Bi2S3Sn2Te2 (P-3m1, no. 164) was studied in HSE06 hybrid DFT, where its theoretical least direct gap equals 0.41 eV, its theoretical band gap with spin-orbit coupling equals 0.08 eV and its theoretical least direct gap with spin-orbit coupling equals 0.08 eV.
Rb2VO(P2O7) (Pnma) was studied in HSE06 hybrid DFT, where its theoretical least direct gap equals 4.45 eV.
stetindite (cerium(IV) orthosilicate) was studied in HSE06 hybrid DFT, where its theoretical least direct gap equals 3.23 eV, its theoretical band gap with spin-orbit coupling equals 3.09 eV and its theoretical least direct gap with spin-orbit coupling equals 3.15 eV.
Within HSE06 hybrid DFT, KO5SnV (C2/c, no. 15) is found to have a theoretical least direct gap of 3.84 eV, a theoretical band gap with spin-orbit coupling of 3.81 eV and a theoretical least direct gap with spin-orbit coupling of 3.84 eV.
Within HSE06 hybrid DFT, BiPaTe4 (P2/m, no. 10) is found to have a theoretical least direct gap of 1.59 eV, a theoretical band gap with spin-orbit coupling of 1.20 eV and a theoretical least direct gap with spin-orbit coupling of 1.27 eV.
Within HSE06 hybrid DFT, Ba3WO6 (tribarium tungstate) (P-1, no. 2) is found to have a theoretical least direct gap of 4.35 eV, a theoretical band gap with spin-orbit coupling of 4.26 eV and a theoretical least direct gap with spin-orbit coupling of 4.32 eV.
AlBa2PaS6 (Fm-3m, no. 225) was studied in r2SCAN+rVV10, where its theoretical least direct gap equals 1.60 eV and its theoretical band gap with spin-orbit coupling equals 1.47 eV.
Within HSE06 hybrid DFT, Ca7IrN6 (Ibam, no. 72) is found to have a theoretical least direct gap of 1.27 eV.
C4H6K2MoO11 (P21) was studied in HSE06 hybrid DFT, where its theoretical least direct gap equals 4.53 eV and its theoretical band gap with spin-orbit coupling equals 4.51 eV.
C11H16Ag4I4N4 (P2/c) was studied in HSE06 hybrid DFT, where its theoretical least direct gap equals 3.56 eV, its theoretical band gap with spin-orbit coupling equals 3.39 eV and its theoretical least direct gap with spin-orbit coupling equals 3.39 eV.
Within HSE06 hybrid DFT, Cr2HgO7 (P32, no. 145) is found to have a theoretical least direct gap of 3.44 eV, a theoretical band gap with spin-orbit coupling of 3.16 eV and a theoretical least direct gap with spin-orbit coupling of 3.40 eV.
Within HSE06 hybrid DFT, F12KTl2V3 (R-3m, no. 166) is found to have a theoretical least direct gap of 3.13 eV and a theoretical band gap with spin-orbit coupling of 3.11 eV.
Within r2SCAN+rVV10, C9H10AgClN6O4 (P-1, no. 2) is found to have a theoretical least direct gap of 2.30 eV.
RbAtF2 (R-3m) was studied in HSE06 hybrid DFT, where its theoretical least direct gap equals 2.78 eV, its theoretical band gap with spin-orbit coupling equals 2.13 eV and its theoretical least direct gap with spin-orbit coupling equals 2.15 eV.
Within r2SCAN meta-GGA, Na2O6SiTe (R3, no. 146) is found to have a theoretical least direct gap of 4.27 eV and a theoretical band gap with spin-orbit coupling of 4.12 eV.
Within HSE06 hybrid DFT, AsCrGaO6 (P42nm, no. 102) is found to have a theoretical least direct gap of 1.92 eV.